1. Sc3GaO4 in R-3: r2SCAN formation energy from the elements -3.21 eV/atom
2. InGeSi in Cmcm: r2SCAN formation energy from the elements 0.03 eV/atom